[r²SCAN+rVV10] tetragonal Fr2TeBr4Cl2 (space group I4/mmm, no. 139): mean Bader charge (Fr) = 0.87 e, mean Bader charge (Te) = 1.55 e, mean Bader charge (Br) = -0.52 e, mean Bader charge (Cl) = -0.61 e
[r2SCAN] CaScAu2 (space group P4/mmm): resistivity times mean free path along worst axis = 10.7 ×10⁻¹⁶ Ω m²
[r2SCAN] Ti8VGa2 (space group Immm): field gradient Vzz (V) = -7.58 ×10²¹ V/m², field gradient's asymmetry (V) = 0.37, quadrupole coupling size (V) = 9.53 MHz, highest NQR line (V) = 2.01 MHz, field gradient Vzz (Ga) = 2.48 ×10²¹ V/m², field gradient's asymmetry (Ga) = 0.79
[r²SCAN+rVV10] triclinic C18H16N2 (space group P-1, no. 2): electron density of states mass = 3.2 m_e, effective density of conduction states at 300 K = 1.4e+20 per cm³, distance to the next conduction band = 0.16 eV, hole mass = 4.7 m_e, hole density of states mass = 6.4 m_e, effective density of valence states at 300 K = 4e+20 per cm³
[r2SCAN] Pd6GaAl2 (space group P42/mnm): absorption of a small sphere in water (400 to 700 nm) = 24 μm²/μm³, absorption of a small sphere in water (700 to 1350 nm) = 4.6 μm²/μm³
[r2SCAN] tetragonal La6CoRuSn2 (space group I4/mmm, no. 139): energy of formation = -0.5 eV/atom
[r²SCAN+rVV10] monoclinic BaHfZnAs3 (space group P2_1/m, no. 11): volume = 25 Å³/atom
[r2SCAN] hexagonal LaPtGa (space group P-6m2, no. 187): electrons per atom (filled shells, Ga 4s) = 1.2, band centre from the Fermi level (filled shells, Ga 4s) = -6.49 eV, electrons per atom (filled shells, Ga 4p) = 2.1, band centre from the Fermi level (filled shells, Ga 4p) = -2.42 eV
[r²SCAN+rVV10 shifted to the HSE06 gap] monoclinic Y(OH)2Br (space group P2_1/m, no. 11): onset of direct absorption at 1 per μm = 5.92 eV, calculated onset above band gap = 0.75 eV, onset of direct absorption at 10 per μm = 6.16 eV, direct absorption at 589 nm = 0.00 per μm, efficiency of an ideal solar cell 0.5 μm thick by direct absorption = 0.0 %
[r²SCAN+rVV10] tetragonal Cu2MgAlTe4 (space group I-42m, no. 121): interband ε2 (0.5 eV) = 14, interband ε2 (0.75 eV) = 4.7, interband ε2 (1 eV) = 2.9, interband ε2 (1.25 eV) = 0.96, interband ε2 (1.5 eV) = 0.39, interband ε2 (2 eV) = 0.77
[r2SCAN] Zr2TaIn (space group P4/mmm): elastic constant (C11) = 147 GPa, elastic constant (C12) = 118 GPa, elastic constant (C13) = 94.7 GPa, elastic constant (C33) = 133 GPa, elastic constant (C44) = 70.9 GPa, elastic constant (C66) = 69.1 GPa
[r2SCAN] CaAu4InGa2 (space group R-3m): width of hyperbolic range = 0.00 eV, mean interband ε2 from 800 to 2500 nm = 47